r2SCAN + spin-orbit coupling predicts that monoclinic Au3P11 (space group Cm) (remark: The undoped crystal's own electrons and holes change the coefficient by 10 μV/K or more up to 10¹⁸ per cm³ at 900 K, and the second set's often at heavier doping and lower temperature too. Those values hang on the gap, and on giving electrons and holes the same relaxation time. r2SCAN usually makes a gap too narrow. HSE06 gives these bands a gap of 1.06 eV) has a S (undoped, 600 K) of 166 uV/K and a S (undoped, 900 K) of 124 uV/K.
DFT-r2SCAN gives tetragonal IrTaO4 (space group I41md) (at 600 K) a phonon frequency below which 50% of the heat is carried of 64 cm⁻¹ and a phonon frequency below which 90% of the heat is carried of 196 cm⁻¹.
r2SCAN+U gives tetragonal NiAlCrO4 (space group P41) a phonon free energy at 50 K of 79 meV/atom, a phonon free energy at 100 K of 79 meV/atom, a phonon free energy at 200 K of 73 meV/atom, a phonon free energy at 298 K of 62 meV/atom, a phonon free energy at 600 K of -6 meV/atom and a phonon free energy at 1000 K of -150 meV/atom.
DFT-r2SCAN predicts that pyrite-type gold diantimonide has a plasma frequency of 4.9 eV, an rms Fermi velocity √⟨v_F²⟩ of 0.79 ×10⁶ m/s, a DOS at E_F summed over both spin channels of 0.38 per eV per atom, a dimensionless electron–phonon coupling (EPC) strength λ of 0.39, an electron-phonon coupling parameter for transport of 0.40 and a phonon energy at which the cumulative transport electron-phonon coupling reaches half its total of 7.4 meV.
r2SCAN+U and HSE06 gives orthorhombic RbMnZrF7 (space group Cmcm) (remark: has imaginary modes) a static k value of 8.3.
DFT-r2SCAN gives monoclinic Ba4La2RuSbO12 (space group C2/m) a √⟨u_a²⟩ of Ba at 298 K of 0.095 Å, a r.m.s. amplitude of vibration of barium parallel to the b axis at 298 K of 0.104 Å, a square root of the c-axis mean-square displacement (MSD) of Ba at 298 K of 0.096 Å, a √⟨u_a²⟩ of La at 298 K of 0.070 Å, a r.m.s. amplitude of vibration of lanthanum parallel to the b axis at 298 K of 0.070 Å and a square root of the c-axis mean-square displacement (MSD) of La at 298 K of 0.069 Å.
DFT-r2SCAN predicts that orthorhombic MgGaCrS4 (space group Imma) has a c_V(298 K) of 0.563 J g⁻¹ K⁻¹.
r2SCAN + spin-orbit coupling predicts that electrons in CaAg2Te2 (space group P-3m1) has a thermopower at 900 K for a doping level of 1e+18 cm⁻³ of -416 uV/K, a thermopower at 900 K for a doping level of 1e+19 cm⁻³ of -228 uV/K and a thermopower at 900 K for a doping level of 1e+20 cm⁻³ of -98 uV/K.